Task: estimate the r2SCAN+U result for Cs2MnO3 [Cmcm].
Answer: formation energy -1.73 eV per atom

Task: estimate the the Bethe-Salpeter equation (on r2SCAN's bands, from HSE06's gap) result for Li2BaF4 [P2] (gap: HSE06).
Answer: energy of the lowest optically active exciton (with E_g from HSE06) 8.40 eV

Q: What does r²SCAN give for copper oxyselenite (Cu2O(SeO3)) [C2/m]?
A: The formation energy is -0.76 eV per atom.

Task: estimate the GGA-PBE result for lanthanum sulfide iodide (LaSI) [Pnma].
Answer: calculated VBM–CBM gap 2.10 eV